Within HISS, a sheet of ZrTiI4 is found to have an EA of 3.7 eV.
Within LDA, a LaSeCl(100) slab in Pnma (7.5 Å film) is found to have an EA of 4.2 eV.
an ordered Cd0.5Hg0.5O(11-20) slab in R-3m (5.2 Å film) was studied in LDA, where its EA equals 4.3 eV.
A sheet of Sn5S6Se4 was studied in LDA, where its EA equals 5.7 eV.
Within LDA, a thin film exposing the (100) face of RbIn4I5 (rubidium indium iodide) (about 11 Å thick ({310} on the underlying cubic axes)) is found to have an EA of 2.9 eV.
Within rVV10, a sheet of InAt3 in C2/m (1 layer) is found to have an EA of 4.8 eV.
Within r2SCAN, the (010) surface of Cd5S3Se2 in Cm (4.2 Å film) is found to have an EA of 3.7 eV.
Within HSE06, a Ga3InN2As2(010) slab in Cm (9.0 Å film) is found to have an EA of 4.4 eV.
A (11-20) slab of MgS2 (magnesium sulfide) in R-3m (7.9 Å film) was studied in LDA, where its EA equals 4.3 eV.
an Al2TeSe4(101) slab in I4/m (9.7 Å film) was studied in HSEsol, where its EA equals 4.0 eV.
Within LDA, an YBO2Se(100) slab in Cmc21 (8.4 Å film) is found to have an EA of 2.8 eV.
Within HSE06, an Al2InNAs2(010) slab in Cm (7.5 Å film) is found to have an EA of 3.6 eV.
a ZnCd3S2Te2(11-20) slab in P3m1 (10.7 Å film) was studied in r2SCAN, where its EA equals 3.9 eV.
A (001) slab of CuWO4 (copper tungstate) in P21/c (7.9 Å film) was studied in HSE06 (remark: not the ground state), where its EA equals 4.9 eV.
an Al2SrGe2O8(10-11) slab in P-3 (11.9 Å film) was studied in r²SCAN+D3(BJ)-ATM, where its EA equals 3.6 eV.
a Sn2PbSSe2(110) slab in I4/mmm (14.8 Å film) was studied in r2SCAN, where its EA equals 3.6 eV.
A sheet of ZnPS3 in R-3 (2 layers) was studied in rVV10, where its EA equals 4.4 eV.
The (101) surface of LaInOSe2 in P4/nmm (7.8 Å film) was studied in N12, where its EA equals 2.6 eV.
Within r2SCAN, a SrBaSeTe(11-20) slab in R3m (11.6 Å film) is found to have an EA of 2.2 eV.
A (001) slab of KGaSe2 (potassium gallium selenide) in C2/c (5.4 Å film) was studied in r²SCAN+rVV10, where its EA equals 2.4 eV.
Within LDA, a (010) slab of CaTi2WO8 (calcium titanium tungsten oxide) in C2/m (9.6 Å film) is found to have an EA of 5.5 eV.
a WCs2O2F4(010) slab in C2/m (9.2 Å film) was studied in r2SCAN, where its EA equals 3.4 eV.
Within WC, a SrGeF(11-20) slab in R-3m (8.1 Å film) is found to have an EA of 2.5 eV.
Within HISS, an ordered LiBr0.5I0.5(010) slab in Cm (6.5 Å film) is found to have an EA of 1.7 eV.